Simulation summary

[harmonic transition-state theory on r²SCAN+rVV10//rev-vdW-DF2] the reaction Rh(EtCp)(chd)* + O* → Rh(chd)* + cyclo[C(CH2CH3)(O)CHCHCHCH]* on Rh(111) precovered with 7.6 O per nm², 1.57 nm² cell, chd: 1,3-cyclohexadiene (remark: the same calculation in rev-vdW-DF2 missed its lab check on clean surfaces' barriers; the energy of spin polarization is rev-vdW-DF2's; the layer rearranges into a lower form than its reference; includes a transfer of charge that depends on the cell, and is probably overstated; the layer has a lower arrangement that the search missed; the layer rearranges into a higher form than its reference, and a lower one may exist; the search may have missed a lower arrangement of the layer; the path may rise further; only an estimate, as no saddle converged; the slab's lower magnetic state isn't used; may be too fast, as any rise to the separated fragments isn't counted): log10 k_fwd (s⁻¹ per site, unit coverages) at 200 °C = -4.3, log10 k_fwd (s⁻¹ per site, unit coverages) at 300 °C = -1.4, log10 k_fwd (s⁻¹ per site, unit coverages) at 400 °C = 0.6
[harmonic transition-state theory on rev-vdW-DF2] the reaction Zr(cyclo[C(CH2)CHCHCHCH])(MeCp)* → Zr(MeCp)* + cyclo[C(CH2)CHCHCHCH]* on Al-terminated D023-ZrAl3(110) (remark: this method missed its lab check on barriers; only an estimate, as no saddle converged): lg(k_fwd/s⁻¹) at 200 °C = 5.1, lg(k_fwd/s⁻¹) at 300 °C = 6.6, lg(k_fwd/s⁻¹) at 400 °C = 7.6, log10(k_rev/s⁻¹) at 300 °C, per site at unit coverages = 0.4
[harmonic transition-state theory on optB88-vdW//rev-vdW-DF2] reaction Ru(PhEt)(chd)* + O* → Ru(PhEt)* + cyclo[CH(O)CH2CH2CHCHCH]* on Ru(10-15), PhEt: ethylbenzene, chd: 1,3-cyclohexadiene (remark: the same calculation in rev-vdW-DF2 missed its lab check on barriers; a bond is so stretched that an adsorbate may be little more than its pieces; an adsorbate's ring lies on the surface, and has nearly left its metal; the saddle is only one stage's, and another may be higher; the barrier may be too low, as DFT didn't follow the whole path; the barrier may be far too high, as the path may not begin at the reactant's lowest pose; the path may not begin at the reactant's pose; DFT didn't follow the whole path; the saddle is mainly another motion than the bond's breaking): log10 k_fwd (s⁻¹ per site, unit coverages) at 200 °C = -17.2, log10 k_fwd (s⁻¹ per site, unit coverages) at 300 °C = -12.0, log10 k_fwd (s⁻¹ per site, unit coverages) at 400 °C = -8.4
[harmonic transition-state theory on r²SCAN+rVV10//rev-vdW-DF2] the reaction cyclo[CH2CH2CH2CH2CH2CH2CH2CH2]* → cyclo[CH2CH2CH2CH2CH2CH2CH2CH]* + H* on Ir(100) (remark: the same calculation in rev-vdW-DF2 missed its lab check on barriers): lg(k_fwd/s⁻¹) at 200 °C = 9.3, lg(k_fwd/s⁻¹) at 300 °C = 9.9, lg(k_fwd/s⁻¹) at 400 °C = 10.3, log10(k_rev/s⁻¹) at 300 °C, per site at unit coverages = 5.6, log₁₀ of the surface reaction probability per collision from the gas phase at 300 °C = 0.0
[harmonic transition-state theory on rev-vdW-DF2] CH3C(CH)C(CH)CH3(ads) → CH3C(C)C(CH)CH3(ads) + H(ads) on RuAl(110) with mixed Al/Ru termination (remark: this method missed its lab check on barriers): lg(k_fwd/s⁻¹) at 200 °C = 12.6, lg(k_fwd/s⁻¹) at 300 °C = 12.8, lg(k_fwd/s⁻¹) at 400 °C = 12.9, log10(k_rev/s⁻¹) at 300 °C, per site at unit coverages = 8.4
[harmonic transition-state theory on r²SCAN+rVV10//rev-vdW-DF2] reaction CNH2* → NH2* + C* on theta-CuAl2(101) with mixed Al/Cu termination (remark: the same calculation in rev-vdW-DF2 missed its lab check on barriers): lg(k_fwd/s⁻¹) at 200 °C = 6.0, lg(k_fwd/s⁻¹) at 300 °C = 7.4, lg(k_fwd/s⁻¹) at 400 °C = 8.4
[harmonic transition-state theory on optB88-vdW//rev-vdW-DF2] elementary step (CH3)2NNH2* → N(CH3)2* + NH2* over Mo(110) in the presence of 10.7 preadsorbed CO species per nm², surface cell area 1.12 nm² (remark: the same calculation in rev-vdW-DF2 missed its lab check on clean surfaces' barriers; may be too fast, as any rise to the separated fragments isn't counted): lg(k_fwd/s⁻¹) at 200 °C = 5.5, lg(k_fwd/s⁻¹) at 300 °C = 6.9, lg(k_fwd/s⁻¹) at 400 °C = 8.0
[harmonic transition-state theory on rev-vdW-DF2] reaction Ti(CH3)2Cp2* → Ti(CH2)(CH3)Cp2* + H* on Si-terminated C54-TiSi2(111) precovered with 5.5 I per nm², surface cell area 1.82 nm² (remark: this method missed its lab check on clean surfaces' barriers; the surface itself rearranges; the layer rearranges into a higher form than its reference, and a lower one may exist; may be too fast, as any rise to the separated fragments isn't counted): lg(k_fwd/s⁻¹) at 200 °C = -2.0, lg(k_fwd/s⁻¹) at 300 °C = 0.4, lg(k_fwd/s⁻¹) at 400 °C = 2.1
[harmonic transition-state theory on RPBE//rev-vdW-DF2] SiH2Cl2* → SiHCl2* + H* step on Si-terminated NiSi2(111) at a CH2CHCH2 precoverage of 5.2 nm⁻², surface cell area 1.15 nm² (remark: the surface itself rearranges; the layer has a lower arrangement that the search missed; the barrier may be too high, as the path starts above the reactants' lowest state; the layer rearranges into a higher form than its reference, and a lower one may exist; the search may have missed a lower arrangement of the layer; the reactant is unbound in this method, so this means little): lg(k_fwd/s⁻¹) at 200 °C = -17.7, lg(k_fwd/s⁻¹) at 300 °C = -12.6, lg(k_fwd/s⁻¹) at 400 °C = -9.0
[harmonic transition-state theory on optB88-vdW//rev-vdW-DF2] the reaction Ni(CO)4* → Ni(CO)3* + CO* on Ni-terminated δ-Ni2Si(100) (axes b < a < c) precovered with 22.9 Ni per nm², 1.05 nm² cell (remark: the same calculation in rev-vdW-DF2 missed its lab check on clean surfaces' barriers; it may split as it lands; may be too fast, as any rise to the separated fragments isn't counted): lg(k_fwd/s⁻¹) at 200 °C = 12.5, lg(k_fwd/s⁻¹) at 300 °C = 12.5, lg(k_fwd/s⁻¹) at 400 °C = 12.5
[harmonic transition-state theory on r²SCAN+rVV10//rev-vdW-DF2] the reaction HfNBr2* + H* → HfNBr* + HBr* on Hf/N-terminated HfN(100) (remark: the same calculation in rev-vdW-DF2 missed its lab check on barriers; freeing the products takes more than this barrier; a much lower path may exist; the path's real top is probably higher; only an estimate, as no saddle converged; a reactant or product has no intact minimum): log10 k_fwd (s⁻¹ per site, unit coverages) at 200 °C = -21.5, log10 k_fwd (s⁻¹ per site, unit coverages) at 300 °C = -15.2, log10 k_fwd (s⁻¹ per site, unit coverages) at 400 °C = -10.9
[harmonic transition-state theory on optB88-vdW//rev-vdW-DF2] bond scission of adsorbed SiHCl3 that gives SiCl3* and H* on copper (111) (remark: the same calculation in rev-vdW-DF2 missed its lab check on barriers): lg(k_fwd/s⁻¹) at 200 °C = 8.9, lg(k_fwd/s⁻¹) at 300 °C = 9.5, lg(k_fwd/s⁻¹) at 400 °C = 10.0, log10(k_rev/s⁻¹) at 300 °C, per site at unit coverages = 5.6, log₁₀ of the surface reaction probability per collision from the gas phase at 300 °C = -2.4